Calculations on Pt2ZnZr (No. 59) with r2SCAN yield an average Bader volume per Zr atom of 12.2 Å3, an average Bader volume per Pt atom of 20.3 Å3 and an average Bader volume per Zn atom of 12.0 Å3. With r2SCAN+rVV10, we obtain for Cl2Li (No. 2) an E above hull of 37 meV/atom, a cohesive energy per atom of 2.86 eV/atom and a calculated density of 2.08 g/cm³. Calculations on BaCaInZn (No. 216) with r2SCAN yield a DOS at EF of 0.77 per eV per atom. With r2SCAN+U, we obtain for FeO3Tl (No. 62) a hole effective mass along a of 0.64 m₀, a c-axis hole mass mh,c of 1.1 m₀ and a b-axis hole effective mass of 17 m₀. Calculations on InMnNi2 (No. 225) with r2SCAN yield a plasma energy of 6.69 eV, a Fermi-surface rms average of vF of 5.28 ×10⁵ m/s, a bulk resistivity × electron mean free path of 7.48 ×10⁻¹⁶ Ω m² and a degree of spin polarization of the current of 58 %. With r2SCAN+rVV10, we obtain for As2La4SbSe (No. 10) an average imaginary part of the interband relative permittivity (800–2500 nm) of 1.0. Calculations on STe2Y3 (No. 12) with r2SCAN+rVV10 yield an ε2 at 3 eV excluding the intraband (Drude) term of 3.5 and an ε2 at 5 eV excluding the intraband (Drude) term of 7.2. Calculations on B4Ca2CoRu3 (No. 115) with r2SCAN yield a cell volume per atom of 14.8 Å^3/atom. With r2SCAN, we obtain for S8Y6Zr (No. 225) an average Bader volume per Y atom of 14.9 Å3, an average Bader volume per Zr atom of 14.9 Å3 and an average Bader volume per S atom of 28.0 Å3. Calculations on ordered Hf0.2Ti0.8Ru (No. 123) with r2SCAN yield a real permittivity ε′ at 633 nm of 23 and an imaginary part of the dielectric function at 633 nm of 36. Calculations on ZnCm6Si2S14 (No. 143) with r2SCAN yield an abs(ms) on Cm (SOC) of 6.53 μ_B. Calculations on As2Mg (No. 98) with r2SCAN yield a non-SOC r2SCAN band gap of 1.18 eV. Calculations on F4RaSn (No. 129) with r2SCAN+rVV10 yield an E above hull of 0.0 meV/atom, a cohesive energy per atom of 4.80 eV/atom, a calculated density of 6.65 g/cm³ and a spin-orbit-corrected formation energy per atom of -3.341 eV/atom. With r2SCAN+rVV10, we obtain for Cl9Mg2PuRb3 (No. 164) a cell volume per atom of 27.6 Å^3/atom. With r2SCAN, we obtain for Al3Hf3NiRh2 (No. 189) a plasma energy of 3.28 eV, a Fermi-surface rms average of vF of 3.32 ×10⁵ m/s, a bulk resistivity × electron mean free path of 18.5 ×10⁻¹⁶ Ω m², a smallest intraband plasma frequency of 1.90 eV, a largest principal plasma frequency of 5.00 eV and a ρλ product along the best axis of 8.67 ×10⁻¹⁶ Ω m². Calculations on Hf2TiPt4Sb4 (I-42m) with r2SCAN yield a VB1–VB2 splitting of 0.19 eV. With r2SCAN, we obtain for AlCa2Cu4Ge3 (No. 115) a L* (CIELAB colour) of 78, a CIE a* of -4, a colour coordinate b* of 15 and a CIELAB chroma C* of 16. Calculations on GaI5In2 (No. 8) with r2SCAN+rVV10 yield a cell volume per atom of 44.5 Å^3/atom. Calculations on Ba4Y2Cu5O14 (Cm) with HSE06 yield a calculated band gap Eg of 0.00 eV. Calculations on C13H20Cl2N2Ru (Cc) with r2SCAN+rVV10 yield a c-axis hole mass mh,c of 3.9 m₀. Calculations on AuZnAl (F-43m) with r2SCAN yield an Au–Al nearest-neighbor distance of 2.60 Å and an Au–Zn nearest-neighbor distance of 2.60 Å. With r2SCAN, we obtain for Pd15Sb4Y (No. 123) an average Bader volume per Y atom of 13.1 Å3, an average Bader volume per Pd atom of 16.4 Å3 and an average Bader volume per Sb atom of 17.4 Å3. With r2SCAN, we obtain for AgCaO9P3 (No. 2) a P–O nearest-neighbor distance of 1.48 Å, a Ca–O nearest-neighbor distance of 2.35 Å and an Ag–O nearest-neighbor distance of 2.38 Å. Calculations on AsCaO3 (No. 63) with r2SCAN yield a volume-normalised absorption cross-section of a small spherical particle in water over 400–700 nm of 35 μm²/μm³ and a volume-normalised absorption cross-section of a small spherical particle in water over 700–1350 nm of 0.34 μm²/μm³. With r2SCAN+rVV10, we obtain for Cl8CuGa2K (No. 147) a formation enthalpy of -1.45 eV/atom. With r2SCAN+rVV10, we obtain for Pr3RuI3 (P21/m) (remark: 4f levels left out) a calculated band gap Eg of 0.00 eV. Calculations on ScZr3 (No. 59) with r2SCAN yield a reflectivity at 450 nm of 60 %, a reflectivity at 550 nm of 61 %, a reflectivity at 633 nm of 60 % and a reflectivity at 650 nm of 60 %. With r2SCAN, we obtain for Sc5HfIr6 (Immm) a DOS at EF of 0.51 per eV per atom. With r2SCAN, we obtain for La4PtS7 (C2/m) an ε2 at 3 eV excluding the intraband (Drude) term of 2.9 and an ε2 at 5 eV excluding the intraband (Drude) term of 8.0. With r2SCAN shifted to the HSE06 gap, we obtain for AgF8Li2Ti (No. 65) a refractive index n (λ → ∞) of 1.67, an ε∞ of 2.79, a refractive index at 589 nm of 1.75, an optical anisotropy Δn in the long-wavelength limit of 0.312, an optical birefringence at 589 nm of 0.463 and an Abbe's number of 6.1. Calculations on PPt6Y2 (No. 166) with r2SCAN yield a real permittivity ε′ at 633 nm of -4.2 and an imaginary part of the dielectric function at 633 nm of 24. With r2SCAN, we obtain for Ru6Ta5Ti (No. 71) an unscreened free-electron (Drude) plasma energy of 3.91 eV, a smallest principal Drude plasma energy ħω_p of 3.50 eV, a ħω of the lowest plasmon of 11.38 eV, an αs (opaque sample) of 41 %, a T_lum (film thickness 10 nm) of 16 % and a hyperbolic bandwidth of 0.00 eV.